Crystal & Symmetry & Case & Theory & Result & experiment \\
\hline
Al$_3$O$_3$N & R$\bar{3}$m & - & r2SCAN & cell volume per atom 9.1 Å³ per atom & - \\
Ca$_4$Ni$_3$(CN)$_2$C & C2/m & - & LDA & density ρ 3.99 g/cm^3; formation energy ΔE$_{cp}$ relative to the most competing phases 69 meV atom⁻¹; DOS at the Fermi level 0.50 per eV per atom & - \\
CaLu$_2$ZrN$_4$ & Cmmm & - & r2SCANh & computed smallest direct gap 1.10 eV; bandgap calculated with spin–orbit coupling (SOC) 0.99 eV; density ρ 8.41 g/cm^3; formation energy ΔE$_{cp}$ relative to the most competing phases 5 meV atom⁻¹ & - \\
Bi6TeO12 & R-3 & - & r2SCAN & density ρ 8.79 g/cm^3; formation energy ΔE$_{cp}$ relative to the most competing phases 12 meV atom⁻¹; cohesive energy 3.91 eV per atom & - \\
Ho4Zr3O12 & P-1 & - & r2SCAN+rVV10 & density ρ 7.60 g/cm^3; formation energy ΔE$_{cp}$ relative to the most competing phases -38 meV atom⁻¹ & - \\
Si$_2$Se & P2/c & - & r2SCAN & ΔE$_f$ -0.14 eV per atom & - \\
Y$_{11}$Ni$_4$In$_9$ & Cmmm & - & r2SCAN & density ρ 6.57 g/cm^3; formation energy ΔE$_{cp}$ relative to the most competing phases -6 meV atom⁻¹; cohesive energy 4.18 eV per atom; DOS at the Fermi level 0.52 per eV per atom & - \\
In$_5$P$_3$Te$_3$ & Pmm2 & (100) face & r2SCAN & E$_{ad}$ (intact H$_2$, r2SCAN) -0.07 eV & - \\
Ba$_3$ScBi$_3$ & Cmce & - & r2SCAN+rVV10 & ΔE$_f$ -1.11 eV per atom & - \\
baddeleyite-type hafnium oxide & - & - & r2SCAN & clamped-ion permittivity ε$_∞$ computed with the r2SCAN functional 4.54 & HfO2 (phase not stated): electronic permittivity 4 (refractive index squared) \\
LaGd$_7$Nb$_8$O$_{32}$ & C2 & - & r2SCAN & bulk modulus 139 GPa & - \\
FeNbTe$_3$ & P2$_1$/m & - & r2SCAN+rVV10 & exfoliation energy 21.1 meV/Å² & - \\
pyrite-type SiN$_2$ & - & Sn$_{\mathrm{Si}}$ defect & the study of a defect (r2SCAN, against HSE06's band edges) & mid-gap defect formation energy in the most favourable chemical-potential limit 2.20 eV & - \\
La$_8$RuV$_7$O$_{32}$ & P1 & - & HSE06 & ΔE$_f$ -2.98 eV per atom & - \\
WCr$_2$ & I4/mmm & (101) face, NSP calculation & r2SCAN & specific surface energy 3.74 J/m² & - \\
InGa7Sb8 & F-43m & interstitial F & r2SCAN+rVV10 & F–host binding energy for a single guest atom 2.45 eV; excess volume of the cell with one added F atom over the pristine cell 1.7 Å^3; net spin moment change of the simulation cell after inserting one fluorine atom 0.00 Bohr magnetons & - \\